compound  space group  case  functional  remark  result  experiment
Cs3NiO2(O2)2  P-1  -  HSE06 hybrid DFT  -  E_g (HSE06) 2.23 eV  -
tungsten(III) fluoride (WF3)  Pm-3m  transition: Néel  r²SCAN linear response  -  Weiss constant θ from linear-response J_ij -635 K; spin-wave bandwidth (linear response) 130 meV; linear-response magnon speed 47.1 km/s  -
La2InS4Cl  Pbam  -  r²SCAN+rVV10  -  enthalpy of formation -2.05 eV per atom  -
Rb2SiBr6  Fm-3m  -  r²SCAN+rVV10  -  crystal density 4.13 g/cm3; formation energy with respect to competing phases 26 meV per atom; atomization energy per atom 3.06 eV per atom  -
CoRh  Pm-3m  -  r2SCAN meta-GGA  -  shear modulus 95 GPa; Young modulus 249 GPa  -
CuVO2  C2/m  -  r2SCAN meta-GGA  -  enthalpy of formation -1.86 eV per atom  -
La2Pt2InH2  P4/mbm  -  r2SCAN meta-GGA  -  enthalpy of formation -0.88 eV per atom  -
BIT (Bi4Ti3O12)  Fmm2  -  r²SCAN+rVV10  -  magnetization M 0.00 μ_B/atom  -
GeAs4Te5  P3m1  -  r²SCAN+rVV10  -  magnetization M 0.00 μ_B/atom  -
Cs2AuClF8  Immm  -  HSE06 hybrid DFT  -  calculated direct gap E_g^dir 4.73 eV  -
cadmium metagermanate (CdGeO3)  C222  -  r2SCAN meta-GGA  -  crystal density 4.84 g/cm3; formation energy with respect to competing phases 138 meV per atom; atomization energy per atom 4.20 eV per atom  CdGeO3 (diopside type, C2/c): density = 5.7 g/cm³ (direct density measurement)
Ni3Pt3Ge2Si  P-62m  -  r2SCAN meta-GGA  -  magnetization M 0.00 μ_B/atom  -
CsNa(ClO4)2  R3m  -  HSE06 hybrid DFT  -  V/N 17.6 Å³/atom  -
Sb4H3Cl9  Pm  -  r²SCAN+D4  -  calculated direct gap E_g^dir 3.45 eV  -
AlGe2O5(OH)  Pnma  gap: G0W0, wavelength: 589, thickness: 500  an independent-particle absorption spectrum (r²SCAN, shifted to G0W0's gap)  -  calculated offset of the absorption edge above E_g 0.60 eV; n at 589 nm 1.80; birefringence at 589 nm 0.048  -
RbMn2AsS  Cmcm  -  r²SCAN+rVV10  -  calculated energy gap 1.27 eV  -
LaMo4P12  Im-3  -  DFT (PBE)  -  site magnetic moment (max.) 0.86 μ_B; J_s 0.00 T; magnitude of the spin polarisation P at the Fermi energy 0.0 %; energy advantage of parallel spin alignment over the best alternative arrangement -8 meV per magnetic atom  -
BaHfTe3  P6_3/mmc  -  r²SCAN+rVV10  -  crystal density 6.79 g/cm3; atomization energy per atom 4.64 eV per atom; D(E_F) 0.22 per eV per atom  -
Zr5CSb3  P63/mcm  -  r2SCAN meta-GGA  -  V/N 20.0 Å³/atom  -
NaNd2OsO6  P21/c  -  HSE06 hybrid DFT  4f levels left out  calculated direct gap E_g^dir 2.77 eV  -
TiWO4  C2/m  -  r²SCAN, from the elastic constants  -  longitudinal elastic wave velocity of the polycrystalline aggregate 7.11 km/s; polycrystalline shear wave velocity v_s 3.79 km/s; Θ_D (elastic) 563 K  -
KFeIr2O8  P2/c  -  r²SCAN+U  -  V/N 12.6 Å³/atom  -
RaAg2SnSe4  I222  -  HSE06 hybrid DFT  -  calculated energy gap 1.00 eV  -
Sc2SnH2  I4/mmm  -  r2SCAN meta-GGA  -  bulk modulus K 87 GPa  -